DFT results

compound & space group & case & functional & remark & result & lab value \\
\hline
P42/nmc tetragonal ZrO$_2$ containing 3.12% calcium and 6.25% tantalum on the metal sites & - & relaxed lattice parameters and positions (zero stress), one Zr$_{29}$Ta$_2$CaO$_{64}$ SQS, no configurational averaging & DFT (LDA) & the same calculation in r2SCAN+rVV10 missed its lab check & energy relative to the polar orthorhombic Pca2_1 phase 2.5 meV per formula unit & - \\
dirhodium phosphide & Fm$\bar{3}$m & - & RPBE & - & length of lattice vector a 5.576 angstrom & a = 5.516 Å \\
germanium & Fd$\bar{3}$m & interstitial Ni atom at an intrinsic stacking fault (ISF) on (111), defect charge 0, most favorable bulk site taken as zero & PBEsol on rescaled r²SCAN geometries (VASP) & not checked against measurements & relative energy of the site adjacent to 6 germanium atoms at a distance of 0.0 Å from the middle of the fault -0.203 eV & - \\
indium gallium zinc oxide & P2/m & Zn$_{\mathrm{Ga}}$, ordered cation arrangement, most stable geometry at each charge q & DFT-HSE06 & the supercell may bias an open shell's anisotropy; not checked against measurements & ε(0/-1) − E$_{VBM}$ at ΔV/V = -1.5% (hydrostatic) 0.621 eV; ε(0/-1) − E$_{VBM}$ at ΔV/V = +1.5% (hydrostatic) 0.679 eV; thermodynamic transition level ε(0/-1) relative to the valence band maximum under -2% biaxial strain in the (001) plane 0.727 eV; thermodynamic transition level ε(0/-1) relative to the valence band maximum under +2% biaxial strain in the (001) plane 0.554 eV; ε(0/-1) − E$_{VBM}$ under [100] uniaxial stress at -1% strain 0.647 eV; ε(0/-1) − E$_{VBM}$ under [100] uniaxial stress at +1% strain 0.656 eV & - \\
wurtzite-type Al$_{0.83}$Sc$_{0.17}$N with gallium substituted on 16.7% of the cation sites & - & zero pressure, one Al$_{32}$Sc$_8$Ga$_8$N$_{48}$ SQS, single-domain state & DFT (LDA) & not checked against measurements & elastic stiffness C$_{11}$ 339 GPa; elastic stiffness C$_{12}$ 150 GPa; elastic stiffness C$_{13}$ 128 GPa; elastic stiffness C$_{33}$ 286 GPa; elastic stiffness C$_{44}$ 99 GPa & - \\
attack of OH⁻, accompanied by N(CH$_3$)$_4$⁺, that cleaves the Si–Ge bond of Si(GeH$_3$)(OH)$_2$-GeH$_3$ (a molecular model of SiGe) in water & - & associative route in 1 M pre-associated etchant with 3 extra explicit solvent waters & ωB97M-V/SMD//B3LYP-D4 & this method missed its lab check & electronic energy of the product complex relative to the isolated reactants -178.7 kJ/mol & - \\
an isolated pair of neutral V and Ge atoms & - & lowest electronic state found & scalar-relativistic r²SCAN & - & highest occupied molecular orbital (HOMO) energy at r = 1.2 Å -3.93 eV; highest occupied molecular orbital (HOMO) energy at r = 1.3 Å -3.61 eV; highest occupied molecular orbital (HOMO) energy at r = 1.4 Å -3.84 eV; highest occupied molecular orbital (HOMO) energy at r = 1.5 Å -4.22 eV; highest occupied molecular orbital (HOMO) energy at r = 1.6 Å -4.40 eV; highest occupied molecular orbital (HOMO) energy at r = 1.8 Å -4.63 eV & - \\
amorphous Al$_2$O$_3$ with 7.2 OH per 100 Å² of surface & - & reaction O-H* + Si3H8 → O-SiH(SiH3)2* + H2, 1.11 nm² slab cell, gas phase at 10 Pa & transition-state theory on HSE06-D3(BJ)//r²SCAN+rVV10 & r2SCAN+rVV10 missed its lab check on sticking probabilities; a higher saddle may lie on the way; includes a surface proton's move; one patch of a glass that a learned potential made; other bonds change too; the slab has a lower form & activation energy of the reaction from the adsorbed state, from the local Arrhenius slope at 250 °C 0.86 eV; base-10 logarithm of the unimolecular rate constant from the adsorbed state in s⁻¹ at 250 °C 3.1 & - \\
In-Zn-O in the amorphous phase (In:Zn at. ratio 1:3) & - & Zn atom (bonded to 4 O at 1.96 to 2.02 Å), melt-quench model no. 4, without defects & LAK on r²SCAN geometries & such values missed their lab check; a learned potential made the glass & ⁶⁷Zn quadrupolar coupling constant C_Q 11.9 MHz & - \\
transfer of N(CH$_3$)$_2$ from adsorbed Nb(N(CH$_3$)$_2$) onto the Si-terminated NbSi$_2$(10$\bar{1}$2) surface leaving Nb as an adatom & - & - & RPBE//rev-vdW-DF2 & this method puts whole depositions too far uphill; the surface itself rearranges & Δ$_r$E for separately adsorbed species 0.62 eV & - \\
reaction Cu(hfac)2* → Cu(hfac)* + hfac* on Al-terminated θ-CuAl2(001) precovered with 15.9 Al per nm² & - & 1.83 nm² cell, hfac: hexafluoroacetylacetonate & harmonic transition-state theory on r²SCAN+rVV10//rev-vdW-DF2 & the same calculation in rev-vdW-DF2 missed its lab check on clean surfaces' barriers; it may split as it lands; may be too fast, as any rise to the separated fragments isn't counted & 200 °C forward rate constant, log10(k/s⁻¹) 10.8; 300 °C forward rate constant, log10(k/s⁻¹) 11.0; 400 °C forward rate constant, log10(k/s⁻¹) 11.2 & - \\
MoO(acac)2(OH) adsorbed on Mo(110) & - & acac: acetylacetonate & rev-vdW-DF2 & some starts fell apart, so it may be short-lived & max. Mo-O bond length (adsorbate) 2.24 angstrom; max. C-O bond length (adsorbate) 1.41 angstrom & - \\
zinc-blende indium monophosphide & - & W$_{\mathrm{In}}$, q = +1, 2S = 2, no scattering by free electrons or holes & HSE06 (partly with r²SCAN force constants) + T-matrix and Boltzmann transport & the same calculation in r2SCAN missed its lab check on dopants that give free carriers; the defect's scattering is probably a little low; leaves out scattering by the defect's spin or reorientation & threshold defect concentration (10% decrease in lattice thermal conductivity κ$_{lat}$, 300 K) 9e+18 cm^-3; threshold defect concentration (50% decrease in lattice thermal conductivity κ$_{lat}$, 300 K) 1.2e+20 cm^-3 & - \\
HfO$_2$($\bar{1}$11) (monoclinic, fluorinated, F coverage 18.3 nm⁻²) & - & surface Hf atom (bonded to 4 F and 4 O; 2.3 Å below the adsorbate-free surface's top heavy atom) beside intact adsorbed EtOH, surface coverage 0.76 nm⁻² & HSE06 ΔSCF on r²SCAN+rVV10 geometries & its lab check passed, but had no case like this; the surface is metastable, as it has a lower form; its calibration, in a metal, may not carry over; a bond of the surface opens; less sure for a transition metal in a compound & Hf 4f7/2 XPS peak position on a binding-energy scale zeroed at the adsorbate-free surface's vacuum level and calibrated with one measured line 24.97 eV & - \\
Hf$_{0.5}$Zr$_{0.5}$O$_2$:Sc (Pca2₁, 12.5% cation-site substitution, 3.12% of O sites vacant for charge balance) & - & unstressed, one Hf$_{14}$Zr$_{14}$Sc$_4$O$_{62}$ special quasi-random structure, single-domain, long axis labelled 1, positive 3 along the polarization relative to the fluorite parent phase & r²SCAN+rVV10 & not checked against measurements & piezoelectric tensor component d$_{31}$ 9.9 pm/V; piezoelectric tensor component d$_{32}$ -7.6 pm/V; piezoelectric tensor component d$_{15}$ 3.1 pm/V; piezoelectric tensor component d$_{24}$ 16.0 pm/V & - \\
elemental ruthenium & Fm$\bar{3}$m & Sn substituting for Ru at the (111) coherent twin boundary & DFT-r2SCAN & - & tin Bader net charge at the nearest site to the fault plane 0.61 e; distance between tin and its closest atom, for Sn on the site nearest the fault plane 2.72 angstrom; Bader charge of Sn far from the fault 0.56 e; Sn nearest-neighbour distance far from the fault plane 2.764 angstrom; relaxation volume far from the fault 6.6 Å3 & - \\
one Mg atom filling a monovacancy 1.9 Å beneath the Pd(100) surface & - & - & rev-vdW-DF2 & - & h_Mg above the clean-surface top atomic plane -1.89 angstrom; Mg displacement from the ideal lattice site 0.04 angstrom; closest magnesium–palladium contact distance 2.73 angstrom; partial charge on Mg from Bader analysis 1.54 e; largest atomic displacement in the host lattice 0.02 angstrom & - \\
isolated neutral Ca–Mo diatomic system & - & lowest-energy electronic state found & scalar-relativistic r²SCAN & - & highest occupied molecular orbital (HOMO) energy at r = 1.2 Å -3.98 eV; highest occupied molecular orbital (HOMO) energy at r = 1.3 Å -4.08 eV; highest occupied molecular orbital (HOMO) energy at r = 1.4 Å -3.77 eV; highest occupied molecular orbital (HOMO) energy at r = 1.5 Å -3.55 eV; highest occupied molecular orbital (HOMO) energy at r = 1.6 Å -3.43 eV; highest occupied molecular orbital (HOMO) energy at r = 1.8 Å -3.25 eV & - \\
splitting of a free MnOBr$_2$ molecule into neutral MnOBr and Br fragments & - & - & PBE0-D3(BJ)//ωB97X-D3(BJ) & not checked against measurements & BDE(0 K) 2.27 eV & - \\
H2NCH2CH2NH2-assisted aqueous reaction Si(NH$_2$)$_2$F-NHSiH$_3$ + H2O (Si–N cleavage, silicon nitride cluster model) & - & associative pathway, 3 additional explicit waters, etchant concentration 1 mol/L & ωB97M-V/C-PCM//B3LYP-D4 & this method missed its lab check; in ωB97M-V/SMD it lies below a neighboring minimum, so is no barrier from that side & Gibbs free energy of the fourth transition state (Si-N bond cleavage) relative to the separated reactants at 25 °C 19.5 kJ/mol & - \\
a shorted capacitor of polar (Pca21) Hf0.5Zr0.5O2 (111) between Ru(0001) electrodes & - & 6 cation planes thick, ordered alloy, hcp Ru strained to fit the film, abrupt single-domain model, polarization counted from cubic fluorite, polarized from bottom to top, with one added H atom just under cation plane 3 from the bottom (by its place in the cubic fluorite), one per 45 Å², neutral cell, planes counted from the interface that the polarization points away from & r²SCAN+rVV10 & not checked against measurements & PDOS of cation plane 1 at the Fermi level 0.093 per eV per cation; PDOS of cation plane 2 at the Fermi level 0.0064 per eV per cation; PDOS of cation plane 3 at the Fermi level 0.00030 per eV per cation; PDOS of cation plane 4 at the Fermi level 0.00041 per eV per cation; PDOS of cation plane 5 at the Fermi level 0.0072 per eV per cation; PDOS of cation plane 6 at the Fermi level 0.14 per eV per cation & - \\
gas-phase reaction ReCl3 → ReCl2 + Cl & - & - & ωB97M(2)//PBE0-D3(BJ) & a ground state's spin is unsure & bond-breaking enthalpy at 298 K 315.7 kJ/mol & - \\
gas-phase reaction PMe2(NEt2) → PMe2 + NEt2 & - & - & a collision-limit estimate on PBE0-D3(BJ) & not checked against measurements & log10 of the upper limit to the high-pressure-limit rate constant (s⁻¹) at 200 °C -10.1; log10 of the upper limit to the high-pressure-limit rate constant (s⁻¹) at 300 °C -4.9; log10 of the upper limit to the high-pressure-limit rate constant (s⁻¹) at 400 °C -1.2 & - \\
gas-phase reaction ZnMe(NSi2H6) → ZnMe + NSi2H6 & - & NSi2H6: disilylamido & CCSD(T)//PBE0-D3(BJ) & not checked against measurements & bond-breaking enthalpy at 298 K 418.8 kJ/mol & - \\